1. gaseous AlOI, name: iodooxoaluminium: binary-encounter-Bethe (BEB) theory on G0W0 levels//ωB97X-D3(BJ) (remark: this method missed its lab check) peak electron-impact total ionization cross section (TICS) 9.86 Å²
2. gaseous Ni(EtCp)(OH), name: (ethylcyclopentadienyl)(hydroxo)nickel: binary-encounter-Bethe (BEB) theory on G0W0 levels//ωB97X-D3(BJ) (remark: not checked against measurements) peak electron-impact total ionization cross section (TICS) 22.3 Å², electron energy at the peak of the ionisation cross section 85 eV
3. gaseous SiF2BrI, name: bromodifluoroiodosilane: binary-encounter-Bethe (BEB) theory on G0W0 levels//ωB97X-D3(BJ) (remark: this method missed its lab check) peak electron-impact total ionization cross section (TICS) 13.2 Å²
4. gaseous Rh(C5Me5)(cod), name: (1,5-cyclooctadiene)(pentamethylcyclopentadienyl)rhodium: binary-encounter-Bethe (BEB) theory on G0W0 levels//ωB97X-D3(BJ) (remark: not checked against measurements) peak electron-impact total ionization cross section (TICS) 58.2 Å², electron energy at the peak of the ionisation cross section 70 eV
5. gaseous AlMeI2, name: diiodo(methyl)aluminium: binary-encounter-Bethe (BEB) theory on G0W0 levels//ωB97X-D3(BJ) (remark: this method missed its lab check) peak electron-impact total ionization cross section (TICS) 17.2 Å²
6. gaseous ScH(NMe2)2, name: bis(dimethylamido)hydridoscandium: binary-encounter-Bethe (BEB) theory on Hartree-Fock orbitals with an ωB97M-V threshold (remark: not checked against measurements) peak electron-impact total ionization cross section (TICS) 19.8 Å², electron energy at the peak of the ionisation cross section 74 eV
7. gaseous SiF2(NEt2), name: (diethylamido)difluorosilicon: binary-encounter-Bethe (BEB) theory on G0W0 levels//ωB97X-D3(BJ) (remark: this method missed its lab check) peak electron-impact total ionization cross section (TICS) 18.4 Å²
8. gaseous Hf(OEt)4, name: tetraethoxohafnium: binary-encounter-Bethe (BEB) theory on G0W0 levels//ωB97X-D3(BJ) (remark: not checked against measurements) peak electron-impact total ionization cross section (TICS) 35.7 Å², electron energy at the peak of the ionisation cross section 78 eV
9. gaseous Mo(CO)5, name: pentacarbonylmolybdenum: binary-encounter-Bethe (BEB) theory on G0W0 levels//ωB97X-D3(BJ) (remark: not checked against measurements) peak electron-impact total ionization cross section (TICS) 21.1 Å², electron energy at the peak of the ionisation cross section 86 eV
10. gaseous CaBr2, name: calcium dibromide: binary-encounter-Bethe (BEB) theory on G0W0 levels//ωB97X-D3(BJ) (remark: this method missed its lab check) peak electron-impact total ionization cross section (TICS) 12.8 Å²
11. gaseous AlBrI, name: bromoiodoaluminium: binary-encounter-Bethe (BEB) theory on G0W0 levels//ωB97X-D3(BJ) (remark: this method missed its lab check) peak electron-impact total ionization cross section (TICS) 13.3 Å²
12. gaseous YCl2(NMe2), name: dichloro(dimethylamido)yttrium: binary-encounter-Bethe (BEB) theory on G0W0 levels//ωB97X-D3(BJ) (remark: not checked against measurements) peak electron-impact total ionization cross section (TICS) 20.1 Å², electron energy at the peak of the ionisation cross section 70 eV
13. gaseous InCl2(OH2), name: aquadichloroindium: binary-encounter-Bethe (BEB) theory on G0W0 levels//ωB97X-D3(BJ) (remark: this method missed its lab check) peak electron-impact total ionization cross section (TICS) 13.8 Å²
14. gaseous NbF5(NMe3), name: pentafluoro(trimethylamine)niobium: binary-encounter-Bethe (BEB) theory on G0W0 levels//ωB97X-D3(BJ) (remark: not checked against measurements) peak electron-impact total ionization cross section (TICS) 20.1 Å², electron energy at the peak of the ionisation cross section 98 eV
15. gaseous SiMe3(SMe), name: (methanethiolato)trimethylsilane: binary-encounter-Bethe (BEB) theory on G0W0 levels//ωB97X-D3(BJ) (remark: this method missed its lab check) peak electron-impact total ionization cross section (TICS) 20.5 Å²
16. gaseous AlHBr2, name: dibromohydridoaluminium: binary-encounter-Bethe (BEB) theory on G0W0 levels//ωB97X-D3(BJ) (remark: this method missed its lab check) peak electron-impact total ionization cross section (TICS) 11.7 Å²
17. gaseous GeCl3, name: trichlorogermyl radical: binary-encounter-Bethe (BEB) theory on G0W0 levels//ωB97X-D3(BJ) (remark: this method missed its lab check) peak electron-impact total ionization cross section (TICS) 13.4 Å²
18. gaseous Zr(NMe2)3, name: tris(dimethylamido)zirconium: binary-encounter-Bethe (BEB) theory on G0W0 levels//ωB97X-D3(BJ) (remark: not checked against measurements) peak electron-impact total ionization cross section (TICS) 32.8 Å², electron energy at the peak of the ionisation cross section 70 eV
19. gaseous GaMe2(NH3), name: amminedimethylgallium: binary-encounter-Bethe (BEB) theory on Hartree-Fock orbitals with an ωB97M-V threshold (remark: this method missed its lab check) peak electron-impact total ionization cross section (TICS) 13.0 Å²
20. gaseous LaH(OEt)2, name: diethoxohydridolanthanum: binary-encounter-Bethe (BEB) theory on G0W0 levels//ωB97X-D3(BJ) (remark: not checked against measurements) peak electron-impact total ionization cross section (TICS) 22.7 Å², electron energy at the peak of the ionisation cross section 73 eV
21. gaseous MnMe(CO), name: carbonyl(methyl)manganese: binary-encounter-Bethe (BEB) theory on G0W0 levels//ωB97X-D3(BJ) (remark: not checked against measurements; a structure keeps a stray imaginary mode) peak electron-impact total ionization cross section (TICS) 10.7 Å², electron energy at the peak of the ionisation cross section 82 eV
22. gaseous V(NMe2)2, name: bis(dimethylamido)vanadium: binary-encounter-Bethe (BEB) theory on G0W0 levels//ωB97X-D3(BJ) (remark: not checked against measurements) peak electron-impact total ionization cross section (TICS) 22.8 Å², electron energy at the peak of the ionisation cross section 74 eV
23. gaseous TiCpF3, name: (cyclopentadienyl)trifluorotitanium: binary-encounter-Bethe (BEB) theory on G0W0 levels//ωB97X-D3(BJ) (remark: not checked against measurements) peak electron-impact total ionization cross section (TICS) 17.5 Å², electron energy at the peak of the ionisation cross section 90 eV
24. gaseous CoCp(CO)(PH3), name: carbonyl(cyclopentadienyl)(phosphine)cobalt: binary-encounter-Bethe (BEB) theory on G0W0 levels//ωB97X-D3(BJ) (remark: not checked against measurements) peak electron-impact total ionization cross section (TICS) 24.4 Å², electron energy at the peak of the ionisation cross section 80 eV
25. gaseous MgCl(NHtBu), name: (tert-butylamido)chloromagnesium: binary-encounter-Bethe (BEB) theory on Hartree-Fock orbitals with an ωB97M-V threshold (remark: this method missed its lab check) peak electron-impact total ionization cross section (TICS) 18.5 Å²
26. gaseous Y(NH2)3, name: triamidoyttrium: binary-encounter-Bethe (BEB) theory on G0W0 levels//ωB97X-D3(BJ) (remark: not checked against measurements) peak electron-impact total ionization cross section (TICS) 14.2 Å², electron energy at the peak of the ionisation cross section 72 eV
27. gaseous Ir(SiH3), name: (silyl)iridium: binary-encounter-Bethe (BEB) theory on G0W0 levels//ωB97X-D3(BJ) (remark: not checked against measurements) peak electron-impact total ionization cross section (TICS) 13.0 Å², electron energy at the peak of the ionisation cross section 60 eV
28. gaseous WCl(NH2), name: amidochlorotungsten: binary-encounter-Bethe (BEB) theory on G0W0 levels//ωB97X-D3(BJ) (remark: not checked against measurements; a ground state's spin is unsure) peak electron-impact total ionization cross section (TICS) 13.0 Å², electron energy at the peak of the ionisation cross section 66 eV
29. gaseous Si2H5Cl, name: chlorodisilane: binary-encounter-Bethe (BEB) theory on G0W0 levels//ωB97X-D3(BJ) (remark: this method missed its lab check) peak electron-impact total ionization cross section (TICS) 12.2 Å²
30. gaseous SiMeBr2, name: dibromo(methyl)silicon: binary-encounter-Bethe (BEB) theory on Hartree-Fock orbitals with an ωB97M-V threshold (remark: this method missed its lab check) peak electron-impact total ionization cross section (TICS) 13.8 Å²
31. gaseous CFCl3, name: trichlorofluoromethane: binary-encounter-Bethe (BEB) theory on G0W0 levels//ωB97X-D3(BJ) (remark: this method missed its lab check) peak electron-impact total ionization cross section (TICS) 12.3 Å²
32. gaseous C2HF5, name: pentafluoroethane: binary-encounter-Bethe (BEB) theory on G0W0 levels//ωB97X-D3(BJ) (remark: this method missed its lab check) peak electron-impact total ionization cross section (TICS) 9.03 Å²